DFT results

Bi2Se2S (space group Pnma) by r2SCAN+rVV10 => shear elastic modulus 15 GPa, Young's modulus (Y) 41 GPa
CsRbPbS3 (space group P-1) by r²SCAN => shear elastic modulus 5 GPa, Young's modulus (Y) 14 GPa
Hg2GeO4 (space group Fddd) by r²SCAN => shear elastic modulus 21 GPa, Young's modulus (Y) 58 GPa
orthorhombic GeIn14Mg9S32 (space group Cmm2, No. 35) by r²SCAN => shear elastic modulus 27 GPa, Young's modulus (Y) 72 GPa
orthorhombic Bi2MgS4 (space group Pnma, No. 62) by r²SCAN => shear elastic modulus 16 GPa, Young's modulus (Y) 43 GPa
NiSc8In22TcS48 (space group R3) by r²SCAN => shear elastic modulus 30 GPa, Young's modulus (Y) 80 GPa
rhombohedral BiGdO3 (space group R-3, No. 148) by r²SCAN => shear elastic modulus 36 GPa, Young's modulus (Y) 94 GPa
monoclinic Ge15Hf16Nb17 (space group Cm, No. 8) by r²SCAN => shear elastic modulus 85 GPa, Young's modulus (Y) 217 GPa